Simulation summary

| formula | symmetry | case | theory | result |
|---|---|---|---|---|
| PtW$_{5}$ | Cmmm | - | MACE-MPA-0 (machine-learned potential) | lowest zone-center optical phonon frequency (negative if imaginary) 37.81 cm-1 |
| ordered GaAs$_{0.8}$Sb$_{0.2}$ | I-4m2 | - | GGA-PBEsol | lowest zone-center optical phonon frequency (negative if imaginary) 48.21 cm-1; Tr(κ$_{L}$)/3 at 300 K 19.34 W/(m K); phonon thermal conductivity perpendicular to the c-axis at 300 K 22.05 W/(m K); average κ$_{L}$ at 300 K (isotopically pure) 19.65 W/(m K) |
| Nb$_{7}$Ti | P4/mmm | - | GGA-PBEsol | lowest zone-center optical phonon frequency (negative if imaginary) 104.5 cm-1 |
| ordered In$_{0.5}$Al$_{0.5}$N | P3m1 | uniaxial [0001] strain of +1% | GGA-PBEsol | lowest zone-center optical phonon frequency (negative if imaginary) 142.1 cm-1; Tr(κ$_{L}$)/3 at 300 K 86.55 W/(m K); phonon thermal conductivity perpendicular to the c-axis at 300 K 93.95 W/(m K); κ$_{L}$,c(300 K) 71.76 W/(m K); average κ$_{L}$ at 300 K (isotopically pure) 87.40 W/(m K) |